TiN in Fm-3m, on the lattice of TiC by SCAN -> density of states within about 0.2 eV of the Fermi level 0.444 states/eV per atom, mean Fermi velocity 6.866 10⁵ m/s
tetragonal AgCuSn in I4/mmm, under uniaxial strain of +2% in the [110] direction by DFT-r2SCAN -> density of states within about 0.2 eV of the Fermi level 0.315 states/eV per atom, energy relative to the unstrained cell 1.709 meV/atom, uniaxial stress, positive in tension 1.117 GPa
hexagonal Y in P63/mmc, under an applied pressure of 6 GPa by DFT-PBEsol -> density of states within about 0.2 eV of the Fermi level 1.773 states/eV per atom
trigonal SnPtTe4 in P3m1 by TPSS -> density of states within about 0.2 eV of the Fermi level 0.369 states/eV per atom